DFT results

At the r2SCAN+rVV10 shifted to the HSE06 gap level, Cs3Tl3SrBr8 in R-3m shows a refractive index extrapolated to infinite wavelength of 1.79, an ε∞ of 3.20, a 589 nm refractive index of 1.84, a long-wavelength birefringence of 0.013, a Δn at 589 nm of 0.015 and an Abbe number Vd of 24.
According to r2SCAN shifted to the HSE06 gap, Ag₂Se in Cmcm, orthorhombic has a refractive index extrapolated to infinite wavelength of 2.92, an ε∞ of 8.52, a 589 nm refractive index of 3.59, a long-wavelength birefringence of 0.381, a Δn at 589 nm of 0.814 and an optical absorption edge at 1 μm⁻¹ (direct transitions only) of 1.77 eV.
At the r2SCAN+U shifted to the HSE06 gap level, Mn₂(HPO₃)F₂ in Pnma, orthorhombic shows a refractive index extrapolated to infinite wavelength of 1.62, an ε∞ of 2.62, a 589 nm refractive index of 1.63, a long-wavelength birefringence of 0.020, a Δn at 589 nm of 0.021 and an Abbe number Vd of 62.
According to r2SCAN+U shifted to the HSE06 gap, MnTiF₆ in R3̄, rhombohedral has a refractive index extrapolated to infinite wavelength of 1.58, an ε∞ of 2.50, a 589 nm refractive index of 1.61, a long-wavelength birefringence of 0.009, a Δn at 589 nm of 0.011 and an Abbe number Vd of 25.
At the r2SCAN+U shifted to the HSE06 gap level, K2Cr2SnO6 in C2/m shows a refractive index extrapolated to infinite wavelength of 1.87, an ε∞ of 3.48, a 589 nm refractive index of 1.90, a long-wavelength birefringence of 0.139, a Δn at 589 nm of 0.153 and an Abbe number Vd of 35.
According to r2SCAN+rVV10 shifted to the HSE06 gap, Ba2Bi2O2Se3 in C2/m has a refractive index extrapolated to infinite wavelength of 2.91, an ε∞ of 8.44, a 589 nm refractive index of 3.48, a long-wavelength birefringence of 0.864, a Δn at 589 nm of 1.492 and an optical absorption edge at 1 μm⁻¹ (direct transitions only) of 2.00 eV.
At the r2SCAN+U shifted to the HSE06 gap level, CsTlUCl₆ in P3̄1c, trigonal shows a refractive index extrapolated to infinite wavelength of 1.71, an ε∞ of 2.92, a 589 nm refractive index of 1.74, a long-wavelength birefringence of 0.041, a Δn at 589 nm of 0.045 and an Abbe number Vd of 30.
According to r2SCAN+rVV10 shifted to the HSE06 gap, Cs₂PO₄ in P2₁/m, monoclinic has a refractive index extrapolated to infinite wavelength of 1.78, an ε∞ of 3.16, a 589 nm refractive index of 1.60, a long-wavelength birefringence of 0.256, a Δn at 589 nm of 0.164 and an optical absorption edge at 1 μm⁻¹ (direct transitions only) of 1.30 eV.
At the r2SCAN+rVV10 shifted to the HSE06 gap level, CuSe2Br6 in P-1 shows a refractive index extrapolated to infinite wavelength of 2.49, an ε∞ of 6.20, a 589 nm refractive index of 2.95, a long-wavelength birefringence of 0.560, a Δn at 589 nm of 1.809 and an optical absorption edge at 1 μm⁻¹ (direct transitions only) of 1.55 eV.
According to r2SCAN shifted to the HSE06 gap, YN in P6₃/mmc, hexagonal has a refractive index extrapolated to infinite wavelength of 2.43, an ε∞ of 5.92, a 589 nm refractive index of 2.73, a long-wavelength birefringence of 0.132, a Δn at 589 nm of 0.573 and an optical absorption edge at 1 μm⁻¹ (direct transitions only) of 1.99 eV.
At the r2SCAN shifted to the HSE06 gap level, CrCoSi in Pnma, orthorhombic shows a refractive index extrapolated to infinite wavelength of 5.15, an ε∞ of 26.6, a 589 nm refractive index of 5.18, a long-wavelength birefringence of 0.079, a Δn at 589 nm of 1.231 and an optical absorption edge at 1 μm⁻¹ (direct transitions only) of 0.90 eV.
According to r2SCAN+rVV10 shifted to the HSE06 gap, CsDyZnTe3 in Cmcm has a refractive index extrapolated to infinite wavelength of 2.53, an ε∞ of 6.42, a 589 nm refractive index of 2.82, a long-wavelength birefringence of 0.170, a Δn at 589 nm of 0.334 and an optical absorption edge at 1 μm⁻¹ (direct transitions only) of 2.23 eV.
At the r2SCAN+rVV10 shifted to the HSE06 gap level, TiOF₂ in C222₁, orthorhombic shows a refractive index extrapolated to infinite wavelength of 1.89, an ε∞ of 3.59, a 589 nm refractive index of 1.95, a long-wavelength birefringence of 0.123, a Δn at 589 nm of 0.142 and an Abbe number Vd of 23.
At the r2SCAN+rVV10 shifted to the HSE06 gap level, CsCuIrBr₆ in C2, monoclinic shows a refractive index extrapolated to infinite wavelength of 2.11, an ε∞ of 4.47, a 589 nm refractive index of 2.03, a long-wavelength birefringence of 0.287, a Δn at 589 nm of 0.192 and an optical absorption edge at 1 μm⁻¹ (direct transitions only) of 1.47 eV.
At the r2SCAN shifted to the HSE06 gap + SOC level, FrTl₃Cl₄ in Cmmm, orthorhombic shows a refractive index extrapolated to infinite wavelength of 1.96, an ε∞ of 3.85, a 589 nm refractive index of 2.04, a long-wavelength birefringence of 0.006, a Δn at 589 nm of 0.006 and an Abbe number Vd of 17.
At the r2SCAN shifted to the HSE06 gap + SOC level, BaPtF in R3̄m, rhombohedral shows a refractive index extrapolated to infinite wavelength of 3.16, an ε∞ of 9.97, a 589 nm refractive index of 3.31, a long-wavelength birefringence of 1.255, a Δn at 589 nm of 1.307 and an optical absorption edge at 1 μm⁻¹ (direct transitions only) of 1.39 eV.